First-principles data

Task: estimate the r²SCAN on HSE06 geometries result for N on O's site next to Zr on La's site in hexagonal La2O3 (space group P-3m1) (charge +3, spin 1/2, on the O site with 4 La at a mean 2.39 Å, about C1 symmetry, nucleus: La with 7 O at 2.31 to 2.94 Å and 1 N at 2.70 Å, 2.7 Å from the atom with the most spin) (remark: the isotropic part lacks core polarization).
Answer: ¹³⁹La isotropic hyperfine coupling constant 38.6 MHz and anisotropic ¹³⁹La hyperfine coupling constant b (A∥ = a + 2b) 15.0 MHz